We ran HSE06 ΔSCF on r2SCAN+rVV10 geometries on a C atom (bonded to H, 2 C and Hf; one of 8 alike) of intact adsorbed Hf(MeCp)2Me(OMe) on dried amorphous SiO2, with strained, exposed Si and 1.4 free OH per nm² (coverage 0.69 per nm²) (remark: not checked against measurements; one small patch, and a learned potential made the glass; the surface is metastable, as it has a lower form) and found that its core-level C 1s binding-energy shift (relative to C bonded to H, 2 C and Hf in gaseous Hf(MeCp)2Me(OMe), a mean over 8 such atoms) is -0.09 eV.
When a C atom (bonded to H and 2 C, and to 2 Ru of the surface) of intact adsorbed CoCp2 on bare RuAl(110) (coverage 1.00 per nm²) is calculated with r2SCAN ΔSCF on r2SCAN+rVV10 geometries (remark: not checked against measurements; partly dissociated, with a bond stretched by over 18%; may be in another magnetic state; at best metastable, as a reacted form is lower), the shift in C 1s core ionisation energy (binding energy plus adsorbate-free surface work function) relative to carbon attached to 4 H in CH₄ gas is -1.32 eV, the carbon 1s chemical shift (initial-state part, relative to carbon bonded to 4 H in CH₄ vapour, after adding the work function of the surface without adsorbates) is 3.17 eV and the final-state (FS) term of the C 1s CLS (ref. C bound to 4 H in CH₄ gas, adsorbate-free surface WF added) is -4.49 eV.
When a C atom (bonded to 3 H and C; one of 2 alike) of intact adsorbed acetylacetone (enol) on adsorbate-free Ge(100) with buckled Ge-Ge dimers in a p(2×2) arrangement (at a coverage of 0.78/nm²) is calculated with r2SCAN ΔSCF on r2SCAN+rVV10 geometries (remark: not checked against measurements), the C 1s BE shift relative to the free Hacac molecule (C bonded to 3 H and C), 2-atom average is -1.55 eV, the initial-state part of the C 1s shift (relative to C bonded to 3 H and C in gaseous Hacac, a mean over 2 such atoms) is 0.02 eV and the final-state (screening) part of the C 1s shift (relative to C bonded to 3 H and C in gaseous Hacac, a mean over 2 such atoms) is -1.57 eV.
We ran PBEsol ΔSCF on r2SCAN+rVV10 geometries on a C atom (in COS; bonded to O and S, and to O of the surface) of reacted COS (turned into CHO2S (with OH from the slab, on Hf)) on hydroxylated (1̄11) face of monoclinic-phase HfO₂ bearing 2.3 terminal and 2.3 bridging OH groups per square nanometer (at a coverage of 0.76/nm²) (remark: not checked against measurements; other products may be lower; less sure, as electrons probably drifted into a level that the hole pulls down) and found that its C 1s BE shift (ref. C bound to O and S in COS gas) is -1.25 eV.
When a C atom (in C5H7O2; bonded to 3 H and C; one of 2 alike) of reacted acetylacetone (enol) (split into C5H7O2 (on Ga) and H (on O)) on bare (010) β-Ga₂O₃ (at a coverage of 0.73/nm²) is calculated with PBEsol ΔSCF on r2SCAN+rVV10 geometries (remark: not checked against measurements; the surface is metastable, as it has a lower form; other products may be lower), the C 1s BE shift relative to the free Hacac molecule (C bonded to 3 H and C), 2-atom average is -0.04 eV.
We ran PBEsol ΔSCF on r2SCAN+rVV10 geometries on a C atom (bonded to 3 H and C; one of 4 alike) of intact adsorbed SiH2(NEt2)2 on adsorbate-free Si(100) with buckled Si-Si dimers in a p(2×2) arrangement (at a coverage of 0.42/nm²) (remark: not checked against measurements; partly dissociated, with a bond stretched by over 18%; at best metastable, as a reacted form is lower) and found that its C 1s binding energy shift vs. C bonded to 3 H and C in gas-phase BDEAS is -0.21 eV.
We ran PBEsol ΔSCF on HSE06 geometries on a C atom (bonded to 3 Si at 1.79 to 1.80 Å; 2.4 Å from the defect's centre; 1.0 Å into the 4H-SiC from the interface at the Si face (0001) of 4H-SiC) at a Si vacancy with added 2 H (charge -1; spin moment 1 μB; 3.4 Å into the 4H-SiC from the interface at the Si face (0001) of 4H-SiC) in a stack of SiO₂ on the {0001} faces of 4H-SiC (remark: atoms' shifts narrowly missed their lab check; one small model of the interface; the mean of any spin-split line) and found that its shift in the carbon 1s core-electron binding energy from its mean inside the pristine 4H-SiC is -1.74 eV.
We ran all-electron r2SCAN ΔSCF on r2SCAN+rVV10 geometries on a C atom (bonded to 3 H and Si; one of 3 alike) of gaseous fluorotrimethylsilane (SiMe3F) (free molecule) and found that its C 1s core-level shift with respect to C bound to 4 H atoms in gaseous CH₄ is -0.73 eV.
When a C atom (in CH3; bonded to 3 H, and to Ga of the surface; one of 2 alike) of reacted AlMe3 (split into CH3Al (on Ga and N) and 2 × CH3 (on Ga)) on clean (101̄0)-oriented GaN surface (at a coverage of 1.01/nm²) is calculated with HSE06 ΔSCF on r2SCAN+rVV10 geometries (remark: not checked against measurements; other products may be lower), the C 1s XPS chemical shift vs. gas-phase Al(CH3)3 (its C bonded to 3 H and Al) is -1.12 eV.
We ran PBEsol ΔSCF on r2SCAN+rVV10 geometries on a C atom (in CH3; bonded to 3 H, and to Ru of the surface) of the adsorbed product of the step InMe3 → InMe2* + Me* on (2×2)-O_hcp/Ru(0001) at θ_O = 0.25 (at a coverage of 0.99/nm²) (remark: not checked against measurements; the product may have lower forms) and found that its work-function-corrected C 1s BE shift (adsorbate-free surface Φ added) relative to C coordinated to 3 H and one In in trimethylindium (TMI) vapor is -0.93 eV.
When a C atom (in C5H7O2; bonded to H and 2 C) of reacted acetylacetone (enol) (split into C5H7O2 (on La) and H (on O)) on hydroxylated hexagonal La₂O₃(0001) (10.0 OH/nm²) (at a coverage of 0.83/nm²) is calculated with PBEsol ΔSCF on r2SCAN+rVV10 geometries (remark: not checked against measurements; one of several forms of this termination; the surface is metastable, as it has a lower form; other products may be lower; a little less sure, as it converged slowly), the C 1s XPS chemical shift vs. C bonded to H and 2 C in the free acetylacetone (Hacac) molecule is -2.05 eV.
We ran PBEsol ΔSCF on r2SCAN+rVV10 geometries on a C atom (in C4H10Al; bonded to 3 H and C; one of 2 alike) of the adsorbed product of the step AlEt3 → AlEt2* + Et* on clean (100)-oriented TiN surface (at a coverage of 0.86/nm²) (remark: not checked against measurements; the product may have lower forms; the hole is probably overscreened in this small cell) and found that its core-level C 1s binding-energy shift (relative to C bonded to 3 H and C in gaseous AlEt3, after adding the adsorbate-free surface's work function) is -2.10 eV.
We ran r2SCAN ΔSCF on a fluorine substitutional on carbon adjacent to a silicon antisite on the carbon site in 4H-SiC (P6₃mc, No. 186) (4H polytype, charge +3, on the C site with 4 Si at 1.89 Å, atom: C with 4 Si at 1.81 to 1.92 Å, 3.1 Å from the defect) (remark: such values missed their lab check) and found that its C 1s binding energy shift with respect to the corresponding site in the pristine bulk is 1.48 eV, its C 1s BE shift referenced to the mean over C sites in the pristine host is 1.46 eV, its initial-state term of ΔEB(C 1s) (defective minus perfect crystal, same site) is 1.52 eV and its screening contribution to the C 1s binding-energy shift with respect to the corresponding site in the pristine crystal is -0.04 eV.
When a C atom (in C9H15Pt; bonded to H, 2 C and Pt; one of 2 alike) of the adsorbed product of the step Pt(MeCp)Me3 → C9H15Pt* + H* (Pt(MeCp)Me3 dissociates at a C-H bond of the ring's methyl) on adsorbate-free Pt(111) (at a coverage of 0.94/nm²) is calculated with RPBE ΔSCF on r2SCAN+rVV10 geometries (remark: not checked against measurements; the program warned about the relaxation's electronic state; the product may have lower forms), the core-level C 1s binding-energy shift (relative to C bonded to H, 2 C and Pt in gaseous Pt(MeCp)Me3, which has several such atoms, after adding the adsorbate-free surface's work function) is 0.00 eV.
We ran RPBE ΔSCF on r2SCAN+rVV10 geometries on a C atom (bonded to H and 2 C, and to Si and Co of the surface) of intact adsorbed NiCp2 on CoSi₂(111) without adsorbates, its outer trilayer consisting of one Co plane between two Si planes (at a coverage of 0.91/nm²) (remark: not checked against measurements; partly dissociated, with a bond stretched by over 18%) and found that its shift in C 1s core ionisation energy (binding energy plus adsorbate-free surface work function) relative to carbon attached to 4 H in CH₄ gas is -1.35 eV.
We ran PBEsol ΔSCF on r2SCAN+rVV10 geometries on a C atom (in CH3In; bonded to 3 H and In) of reacted InMe3 (split into CH3In (on Ta) and 2 × CH3 (on Ta)) on bare Ta(110) (coverage 0.81 per nm²) (remark: not checked against measurements; other products may be lower; a charge-transfer final state, so the main line may lie higher) and found that its work-function-corrected C 1s BE shift (adsorbate-free surface Φ added) relative to C coordinated to 3 H and one In in trimethylindium (TMI) vapor is -0.83 eV.
We ran PBEsol ΔSCF on r2SCAN+rVV10 geometries on a C atom (in C11H22HfN3; bonded to 3 H and N; one of 6 alike) of reacted HfCp(NMe2)3 (split into C11H22HfN3 (on N and Si) and H (on N)) on bare (0001) β-Si₃N₄ (at a coverage of 0.67/nm²) (remark: not checked against measurements; the surface is metastable, as it has a lower form; other products may be lower) and found that its C 1s core-level shift relative to C bonded to 3 H and one N in gas-phase CpHf(NMe2)3 is 0.21 eV.
We ran HSE06 ΔSCF on r2SCAN+rVV10 geometries on a C atom (in C6H16N2Ti; bonded to 3 H and N; 2.3 Å above the adsorbate-free surface's top heavy atom) of the adsorbed product of the step O-H* + O-Ti(NEtMe)3* → (O)2Ti(NEtMe)2* + HNEtMe (earlier: Ti(NEtMe)4 binds at O-H and loses NEtMe as HNEtMe) on hydroxylated anatase TiO₂ (001) facet with 4.7 singly coordinated OH groups per nm² (at a coverage of 0.78/nm²) (remark: not checked against measurements; the real surface's full reconstruction is left out; the product may have lower forms) and found that its core-level C 1s binding-energy shift (relative to C bonded to 3 H and N in gaseous Ti(NEtMe)4, a mean over 4 such atoms) is 0.33 eV.
We ran r2SCAN ΔSCF on r2SCAN+rVV10 geometries on a C atom (in C12H29N3Ta; bonded to N and 3 C) of the adsorbed product of the step O-H* + Ta(NtBu)(NEt2)3 → O-Ta(NtBu)(NEt2)2* + HNEt2 on amorphous Ta₂O₅ surface with OH at an areal density of 4.7 nm⁻² (at a coverage of 0.79/nm²) (remark: not checked against measurements; one small patch, and a learned potential made the glass; the surface is metastable, as it has a lower form; the product may have lower forms) and found that its core-level C 1s binding-energy shift (relative to C bonded to N and 3 C in gaseous Ta(NtBu)(NEt2)3) is -0.96 eV, its initial-state part of the C 1s shift (relative to C bonded to N and 3 C in gaseous Ta(NtBu)(NEt2)3) is -0.12 eV and its final-state (screening) part of the C 1s shift (relative to C bonded to N and 3 C in gaseous Ta(NtBu)(NEt2)3) is -0.84 eV.
We ran PBEsol ΔSCF on r2SCAN+rVV10 geometries on a C atom (in C11H10Co2O5; bonded to O and Co, and to 3 Mo of the surface; one of 4 alike) of the adsorbed product of the step CCTBA → CO* + C11H10Co2O5* (CCTBA dissociates at its Co-C bond) on adsorbate-free Mo(110) (at a coverage of 0.89/nm²) (remark: not checked against measurements; the product may have lower forms) and found that its core-level C 1s binding-energy shift (relative to C bonded to O and Co in gaseous CCTBA, a mean over 6 such atoms, after adding the adsorbate-free surface's work function) is -3.59 eV.
When a C atom (bonded to H and 2 N; C-N 1.32 to 1.36 Å) of gaseous 1,2,4-triazole (free molecule) is calculated with CCSD(T) with a fixed core hole on r2SCAN+rVV10 geometries, the C 1s core-level shift with respect to C bound to 4 H atoms in gaseous CH₄ is 1.33 eV.
When a C atom (in C2H5Zn; bonded to 2 H, C and Zn) of the adsorbed product of the step S-H* + ZnEt2 → S-ZnEt* + C2H6 on zinc-blende ZnS(110), with one H2S for each top Zn, a third of them split into SH and H (coverage 0.82 per nm²) is calculated with HSE06 ΔSCF on r2SCAN+rVV10 geometries (remark: not checked against measurements; the surface is metastable, as it has a lower form; the product may have lower forms), the ΔEB(C 1s) vs. C bonded to 2 H, C and Zn in the free ZnEt2 molecule is -2.03 eV.
When a C atom (in C10H14IrO4; bonded to H and 2 C; C-C 1.40 to 1.42 Å) of the adsorbed product of the step O-H* + Ir(acac)3 → O-Ir(acac)2* + Hacac on hydroxylated alpha-phase Al₂O₃ (0001) with 15.3 × 10¹⁴ bridging OH groups per cm² (at a coverage of 0.73/nm²) is calculated with r2SCAN ΔSCF on r2SCAN+rVV10 geometries (remark: not checked against measurements; the product may have lower forms), the core-level C 1s binding-energy shift (relative to C bonded to H and 2 C in gaseous Ir(acac)3) is -1.61 eV, the initial-state part of the C 1s shift (relative to C bonded to H and 2 C in gaseous Ir(acac)3) is -0.98 eV and the final-state (screening) part of the C 1s shift (relative to C bonded to H and 2 C in gaseous Ir(acac)3) is -0.63 eV.
We ran PBEsol ΔSCF on r2SCAN+rVV10 geometries on a C atom (in C4H13N2Si; bonded to 3 H and N; one of 4 alike) of the adsorbed product of the step N-H* + SiH(NMe2)3 → N-SiH(NMe2)2* + HNMe2 on NH₂/H-terminated AlN(101̄0) (one NH₂ on each top-layer Al, one H on each top-layer N) (at a coverage of 1.08/nm²) (remark: not checked against measurements; the product may have lower forms) and found that its C 1s CLS (ref.: C bonded to 3 H and N in SiH(NMe2)3 gas) is -1.05 eV.